DFT results

(CH3)3CN* → CH3C(CH3)N* + CH3* on the Si-terminated (10-11) surface of hexagonal MoSi2 | RPBE//rev-vdW-DF2 | activation barrier from the adsorbed reactant: 1.98 eV
elementary step Al(N(CH3)2)(Cp)* → Al(N(CH3)2)* + (Cp)* on the mixed Al/Co termination of CoAl(110) | harmonic transition-state theory on optB88-vdW//rev-vdW-DF2 (remark: the same calculation in rev-vdW-DF2 missed its lab check on barriers) | log10 of the forward rate constant in s⁻¹ (200 °C): 9.8 | log10 of the forward rate constant in s⁻¹ (300 °C): 10.5 | log10 of the forward rate constant in s⁻¹ (400 °C): 11.0 | log10 of the backward rate constant in s⁻¹ (300 °C, per site at unit coverages): 10.3
amorphous In-Ga-Zn oxide (In:Ga:Zn = 3:1:2), O atom (bonded to 2 In and 2 Zn; 3.36 Å from the defect) at interstitial H (charge -1; as H on metal; nearest metals Zn at 1.8 Å, In at 1.8 Å, Ga at 2.3 Å, Zn at 2.6 Å and In at 3.5 Å) | LAK on r2SCAN geometries (remark: such values missed their lab check; a learned potential made the glass; usually not the lowest form at this charge) | quadrupole coupling C_Q of ¹⁷O: -2.10 MHz
amorphous SiO2 with 4.1 OH/nm², reaction [C2H3O2]* + Mo(NMe2)4 → NMe2* + [C2H3O2]Mo(NMe2)3 (Mo(NMe2)4 = tetrakis(dimethylamido)molybdenum) at a full inhibitor layer of acetic acid (bound by AcOH + OH* → C2H3O2* + H2O; 3.4 per nm²), 1.45 nm² supercell, gas pressure 10 Pa | transition-state theory on HSE06-D3(BJ)//r2SCAN+rVV10 (remark: not checked against measurements; one patch of a glass that a learned potential made; the slab has a lower form; with estimated vibrations) | log10 of the rate constant of desorption of the gaseous product in s⁻¹ (250 °C): 12.9
polar orthorhombic HfO2 (space group 29) with cation-site Er at 6.25% and compensating O vacancies on 1.56% of the O sublattice, (001) thin film under 0% epitaxial strain, equal biaxial, one Hf30Er2O63 SQS supercell, single-domain, Cartesian 1 along the longest lattice vector of the polar cell, 3 along +P with fluorite as the zero of polarization | r2SCAN+rVV10 (remark: not checked against measurements) | elastic constant C11: 391 GPa | elastic constant C22: 399 GPa | elastic constant C33: 394 GPa | elastic constant C23: 131 GPa | elastic constant C13: 120 GPa | elastic constant C12: 154 GPa
Al(CH3CH(CH2)CH3)Br2* decomposition to Al(CH3CH(CH2)CH3)Br* + Br* over the Al/Sc-terminated (111) surface of Al3Sc | rev-vdW-DF2 (remark: this method puts whole depositions too far uphill) | reaction energy (each species adsorbed separately): -0.17 eV
splitting of chemisorbed SiFI3 into adsorbed SiI3 and a fluorine adatom on Si-terminated NiSi2(111) | optB88-vdW//rev-vdW-DF2 (remark: not checked against measurements) | reaction energy (each species adsorbed separately): -1.07 eV
amorphous Al2O3 with 7.2 OH per nm², reaction O-H* + MoCl5 → O-MoCl4* + HCl at a full inhibitor layer of aniline (bound by aniline + OH* → C6H6N* + H2O; 4.5 per nm²), less one molecule per cell,, 1.11 nm² cell, gas at 10 Pa | transition-state theory on rev-vdW-DF2//r2SCAN+rVV10 (remark: not checked against measurements; a surface atom is drawn up, over an unknown barrier; an unconfirmed saddle; one patch of a glass that a learned potential made; the slab has a lower form; with estimated vibrations) | log10 of the rate constant of the reaction from the adsorbed state in s⁻¹ (400 °C): -4.1
Ni2Zn11 in I-43m | rev-vdW-DF2 (remark: not checked against measurements) | harmonic free energy of formation at 200 °C: -0.133 eV/atom | harmonic free energy of formation at 300 °C: -0.130 eV/atom | harmonic free energy of formation at 400 °C: -0.127 eV/atom
gas-phase dissociation Si(OMe)2(OEt) → Si(OMe)(OEt) + OCH3 | ωB97M-V//ωB97X-D3(BJ) (remark: not checked against measurements) | bond dissociation energy at 0 K: 2.61 eV
gaseous In(NCO)⁺, doublet, cation of: (isocyanato)indium | ωB97X-D3(BJ) | zero-point energy: 0.291 eV | lowest harmonic wavenumber: 51 cm-1 | highest harmonic wavenumber: 1976 cm-1
initially bare Si(100), with buckled dimers (p(2×2)), after adsorbing 8.5 Cl per nm², reaction 1/2 Cl2(g) → Cl(surface), 1.18 nm² cell | HSE06//r2SCAN+rVV10 (remark: r2SCAN+rVV10 missed its lab check on metals; a rebuilt layer, which a real surface needn't reach) | mean reaction energy (from zero up to this coverage): -2.26 eV | mean reaction energy (from 6.8 per nm² up to this coverage): -0.61 eV
orthorhombic zirconium disilicide (ZrSi2) in No. 63, W substituting for Si in an off-center position, 4c silicon site, first neighbor another silicon atom 2.39 Å away | RPBE + defect scattering theory (remark: not checked against measurements) | residual resistivity in the dilute limit (averaged over directions): 36.8 μΩ cm per at.%
W(110) with 0.9×10¹⁴ I/cm² on its terrace, etch step *WI2 + *I → WI3(g) (the W is an adatom, and takes I from the terrace), lateral cell area of 1.13 nm² | RPBE//r2SCAN+rVV10 (remark: not checked against measurements; other bonds change too) | reaction energy (to the adsorbed products, before desorption): 0.04 eV
diffusion of the Al vacancy along the Σ5 (210)[001] symmetric tilt grain boundary in CsCl-type NiAl | DFT (PBEsol) (remark: not checked against measurements) | segregation energy from the same defect in bulk NiAl (negative if bound): -0.27 eV
amorphous InGaZnO_x (In/Ga/Zn molar ratio 4/1/1), O atom (neighbours In at 2.10 Å (which has 5 O), In at 2.12 Å (5 O), In at 2.12 Å (5 O), In at 2.52 Å (6 O); 2.74 Å from the defect) at an O vacancy (charge +2; the missing O was bonded to 3 In and 1 Zn; nearest metals In at 2.3 Å, In at 2.4 Å, In at 2.4 Å, Zn at 2.7 Å and Ga at 3.6 Å) | DFT (r2SCAN) (remark: not checked against measurements; a learned potential made the glass; includes a lasting rearrangement of the glass; without the cell's charged background, about 0.2 eV higher per unit of positive charge; with the core hole its sign may differ) | initial-state O 1s binding-energy shift (relative to its element's mean in the defect-free film): 0.49 eV | initial-state O 1s binding-energy shift (relative to the same atom without the defect): 0.58 eV
an isolated pair of neutral Mg and Re atoms, lowest electronic state found, relative to the separate atoms | scalar-relativistic CCSD(T) (remark: not checked against measurements; lacks spin-orbit coupling, which matters here) | interaction energy (1 Å apart): 110.1 eV | interaction energy (1.1 Å apart): 72.06 eV | interaction energy (1.2 Å apart): 47.28 eV | interaction energy (1.3 Å apart): 31.73 eV | interaction energy (1.4 Å apart): 21.94 eV | interaction energy (1.5 Å apart): 15.15 eV
polar o-HfO2 co-doped with cation-site Y (3.12%) and anion-site F (1.56%), stress-free, one Hf31YO63F SQS, homogeneous ferroelectric reversal, oxygen shifting across the cation planes via the Pbcm phase | DFT (PBEsol) (remark: the same calculation in r2SCAN+rVV10 missed its lab check; real films switch at far lower fields) | intrinsic coercive field from the path's steepest slope (forward): 17.7 MV/cm | intrinsic coercive field from the path's steepest slope (backward): 17.6 MV/cm
near-interface hydrogen interstitial in SiO2/Si(001) model 2, 1.9 Å into the Si from interface 2, bonded to 2 Si at charge +1, bonded to 1 Si at charge -1 | TASK (remark: one site in one model; shallow levels aren't counted) | stable charge with the Fermi level at the VBM of Si: 1 e | stable charge with the Fermi level at the CBM of Si: -1 e
A15 trimolybdenum silicide, relaxed using the r2SCAN functional | LAK | mean Fermi velocity: 6.78 ×10⁵ m/s
surface dissociation step HCN* + * → CN* + H* on Si/Ti-terminated Ti5Si3(0001) | harmonic transition-state theory on rev-vdW-DF2 (remark: this method missed its lab check on barriers; the program warned about an electronic state) | log10 of the forward rate constant in s⁻¹ (200 °C): -4.1 | log10 of the forward rate constant in s⁻¹ (300 °C): -1.0 | log10 of the forward rate constant in s⁻¹ (400 °C): 1.2 | log10 of the backward rate constant in s⁻¹ (300 °C, per site at unit coverages): -3.0 | log10 of the reaction probability per collision from the gas (300 °C): 0.0
a 4-atom W cluster on monolayer MoSe2, lowest heaped or upright form | r2SCAN+rVV10 | shortest W-W distance within the cluster: 2.28 Å | shortest distance to a surface Se atom: 2.42 Å | net Bader charge on the cluster: 1.24 e | net Hirshfeld spin moment on the cluster: 0.0 μB | adhesion energy against the free cluster frozen in this shape (positive if bound): 4.76 eV
gaseous TiCl3(OiPr)⁺, doublet, cation of: trichloro(isopropoxo)titanium | ωB97X-D3(BJ) (remark: the ion is at best metastable) | highest Hirshfeld spin population on one Cl atom: 0.03 | Hirshfeld spin population on the isopropoxo ligand: 0.95
zero-bias junction of w-Al0.75Sc0.25N(0001) with N-terminated ZrN(111) on both sides, monodomain ordered-alloy slab of 8 cation planes, minority cations forming zigzag chains, NaCl-structure ZrN strained to be commensurate with the slab | PBEsol on r2SCAN+rVV10 geometries (remark: the same calculation in r2SCAN+rVV10 missed its lab check; an electrode reconstructed; an interface reacted; includes any change in the interface's bonding) | change in the electron barrier on polarization switching (pointing away from the electrode minus toward it): 0.50 eV